Calculated properties

When Sc3SeI4Br3 (space group P3m1) is calculated with r2SCAN+rVV10, the number of 3d electrons per scandium atom in filled states is 1.6, the number of 4p electrons per selenium atom in filled states is 4.6, the occupied Se 4p band center relative to the valence band maximum is -1.61 eV, the number of 5p electrons per iodine atom in filled states is 5.3, the occupied I 5p band center relative to the valence band maximum is -1.84 eV and the number of 4p electrons per bromine atom in filled states is 5.4.

When the francium rubidium gold phosphide FrRb2Au3P2 (space group R-3m) is calculated with r2SCAN+rVV10, the number of 4p electrons per rubidium atom in filled states is 6.0, the occupied Rb 4p band center relative to the valence band maximum is -11.88 eV, the number of 5d electrons per gold atom in filled states is 9.7, the occupied Au 5d band center relative to the valence band maximum is -3.73 eV, the number of 3p electrons per phosphorus atom in filled states is 4.3 and the occupied P 3p band center relative to the valence band maximum is -2.12 eV.

When Sr2Rh2As2N (space group C2/m) is calculated with r²SCAN, the number of 2p electrons per nitrogen atom in filled states is 4.3 and the centre of gravity of the occupied N 2p states with respect to the Fermi energy is -4.16 eV.

We ran r²SCAN on Na2ZnSi2S6 (space group Cc) and found that its number of 3d electrons per zinc atom in filled states is 10, its occupied Zn 3d band center relative to the valence band maximum is -5.72 eV, its number of 3p electrons per silicon atom in filled states is 2.2, its number of 3p electrons per sulfur atom in filled states is 4.8 and its occupied S 3p band center relative to the valence band maximum is -2.11 eV.

When Ba2SnO2Se2 (space group I4/mmm) is calculated with r²SCAN, the number of 2p electrons per oxygen atom in filled states is 5.2, the occupied O 2p band center relative to the valence band maximum is -2.39 eV, the number of 4p electrons per selenium atom in filled states is 5.1 and the occupied Se 4p band center relative to the valence band maximum is -1.25 eV.

We ran r2SCAN+rVV10 on the cesium cobalt scandium selenide CsCoScSe3 (space group Cmcm) and found that its number of 5p electrons per cesium atom in filled states is 6.0, its occupied Cs 5p band center relative to the valence band maximum is -8.50 eV, its number of 3d electrons per cobalt atom in filled states is 7.5, its occupied Co 3d band center relative to the valence band maximum is -2.56 eV, its number of 3d electrons per scandium atom in filled states is 1.7 and its number of 4p electrons per selenium atom in filled states is 4.9.

We ran r²SCAN on intermetallic Ir2AuIn4 (space group R-3m) and found that its number of 5p electrons per indium atom in filled states is 1.8 and its centre of gravity of the occupied In 5p states with respect to the Fermi energy is -3.60 eV.

When the ruthenium gallium germanide Ru3GaGe2 (space group P4/mmm) is calculated with r²SCAN, the number of 4d electrons per ruthenium atom in filled states is 7.5, the centre of gravity of the occupied Ru 4d states with respect to the Fermi energy is -2.45 eV, the number of 4s electrons per gallium atom in filled states is 1.0, the centre of gravity of the occupied Ga 4s states with respect to the Fermi energy is -7.66 eV, the number of 4p electrons per gallium atom in filled states is 2.0 and the centre of gravity of the occupied Ga 4p states with respect to the Fermi energy is -4.25 eV.

We ran r2SCAN+rVV10 on NH4GaF4 (space group I4/mcm) and found that its number of 4p electrons per gallium atom in filled states is 0.6, its occupied Ga 4p band center relative to the valence band maximum is -2.94 eV, its number of 2p electrons per fluorine atom in filled states is 5.7 and its occupied F 2p band center relative to the valence band maximum is -1.30 eV.

When NaCl-type AgF is calculated with r²SCAN, the number of 4d electrons per silver atom in filled states is 9.9, the centre of gravity of the occupied Ag 4d states with respect to the Fermi energy is -1.31 eV, the number of 2p electrons per fluorine atom in filled states is 5.7 and the centre of gravity of the occupied F 2p states with respect to the Fermi energy is -4.15 eV.

We ran r²SCAN on intermetallic La3CoAg (space group C2/m) and found that its number of 4d electrons per silver atom in filled states is 9.7 and its centre of gravity of the occupied Ag 4d states with respect to the Fermi energy is -4.95 eV.

When the calcium cobalt phosphide Ca2Co12P7 (space group P-6) is calculated with r²SCAN, the number of 3d electrons per cobalt atom in filled states is 7.9, the centre of gravity of the occupied Co 3d states with respect to the Fermi energy is -2.28 eV, the number of 3p electrons per phosphorus atom in filled states is 3.9 and the centre of gravity of the occupied P 3p states with respect to the Fermi energy is -5.30 eV.

We ran r2SCAN+rVV10 on the calcium indium antimonide CaIn2Sb (space group P4/mmm) and found that its number of 5p electrons per antimony atom in filled states is 3.7 and its centre of gravity of the occupied Sb 5p states with respect to the Fermi energy is -2.71 eV.

When C8H9FN6O (space group P-1) is calculated with r2SCAN+rVV10, the number of 2p electrons per carbon atom in filled states is 2.4, the occupied C 2p band center relative to the valence band maximum is -5.90 eV, the number of 1s electrons per hydrogen atom in filled states is 0.6, the occupied H 1s band center relative to the valence band maximum is -7.06 eV, the number of 2p electrons per oxygen atom in filled states is 4.7 and the occupied O 2p band center relative to the valence band maximum is -3.00 eV.

We ran r²SCAN on the niobium chromium gallium carbide Nb3CrGa2C2 (space group P3m1) and found that its number of 4d electrons per niobium atom in filled states is 4.1, its centre of gravity of the occupied Nb 4d states with respect to the Fermi energy is -3.26 eV, its number of 3d electrons per chromium atom in filled states is 4.9, its centre of gravity of the occupied Cr 3d states with respect to the Fermi energy is -2.49 eV, its number of 4s electrons per gallium atom in filled states is 1.1 and its centre of gravity of the occupied Ga 4s states with respect to the Fermi energy is -6.37 eV.

When ordered Ba0.2Ca0.8Pd (space group P4/mmm) is calculated with r²SCAN, the number of 5p electrons per barium atom in filled states is 6.0, the centre of gravity of the occupied Ba 5p states with respect to the Fermi energy is -13.71 eV, the number of 4d electrons per palladium atom in filled states is 9.7 and the centre of gravity of the occupied Pd 4d states with respect to the Fermi energy is -2.51 eV.